Calculated properties

[DD-r2SCAN] InGaZnO4 (P2/m), Hf on In's site next to a vacancy of O, with its cations ordered, on the In site with 6 O neighbours at a mean 2.19 Å and the O site with 1 Ga + 3 In neighbours at a mean 2.15 Å, net spin 1 μB at charge +2 and 0 μB at charge +1, in a metastable form at charge +1 (remark: one charge is never the lowest (negative U); the pair isn't bound at some charges; such values missed their lab check): vertical absorption energy for exciting an electron from the defect at charge +1 to the conduction band = 2.02 eV, vertical optical emission energy, defect to valence band, charge +1 before capture = 2.07 eV
[r2SCAN+rVV10] Ge(100)-(2×1), with one H on each dimer atom, band of the rock of CH3 bonded to C (mixed with the rock of CH2 bonded to C and N; the 3rd highest in wavenumber of 4 such; one mode per cell) at the reacting site after the step Ge-H* + Hf(NEtMe)4 → Ge-Hf(NEtMe)3* + HNEtMe, 1.3 nm² cell (remark: the product may have lower forms): harmonic vibrational frequency = 791 cm-1, harmonic wavenumber with deuterium substituted for hydrogen = 586 cm-1